Computed values

ordered W2MoZr0.5Ti0.5S8 [Amm2, No. 38]; DFT-LDA (remark: doubtful: it includes the strain energy of another functional's geometry); energy of formation: -1.17 eV per atom
In4GeS3 [Pmmn, No. 59]; PET-OMat-S (machine-learned potential) (remark: doubtful: it relaxed to a cell whose proportions differ from the given one's by over 8%); energy of formation: -0.32 eV per atom
Ga2AlIn3N6 [P1]; MACE-MPA-0+D3(BJ) (machine-learned potential); energy of formation: -0.45 eV per atom
TaNbO5 [Cm]; OFR2 (remark: doubtful: it relaxed to a cell whose proportions differ from the given one's by over 8%); energy of formation: -2.69 eV per atom
La5Pt2 [C2/c]; WC (remark: doubtful: it includes the strain energy of another functional's geometry); energy of formation: -0.65 eV per atom
ordered TiSi1.25Ge0.75 [Cm, No. 8]; SG4; energy of formation: -0.67 eV per atom
ScInAl4N6 [Cm, No. 8]; PET-OMAD-S (machine-learned potential); energy of formation: -1.21 eV per atom
SrPb2Te3 [P-3m1]; SevenNet-l3i5 (machine-learned potential); energy of formation: -0.86 eV per atom
Sc2IrCo [Fm-3m, No. 225]; BEEF-vdW (remark: doubtful: it includes the strain energy of another functional's geometry); energy of formation: -0.74 eV per atom
cobalt(II) hexafluoroantimonate [P-1, No. 2], sheet, 1L; r²SCAN (remark: doubtful: it includes the strain energy of another functional's geometry); energy of formation: -2.41 eV per atom
Sr2CaPt7Al2 [R-3m]; r²SCAN+SOC (remark: doubtful: it includes the strain energy of another functional's geometry); energy of formation: -1.01 eV per atom
BaMnPtO6 [P312, No. 149]; GGA-PBEsol; energy of formation: -1.52 eV per atom